Simulation summary

Q: What does DFT (r2SCAN) give for a V_O defect in the vicinity of the interface between Al₂O₃ and the As-terminated (001) surface of GaAs (4.0 Å into the amorphous Al2O3 from interface 1, the upper As-terminated (001) face of GaAs against Al2O3, at a site bonded to 3 Al) (remark: one site in one model; one charge is only metastable; not converged with the cell's size; the same calculation in HSE06 missed its lab check)?
A: The thermodynamic charge-state transition energy (+1/0) from the valence band top of GaAs is -0.45 eV.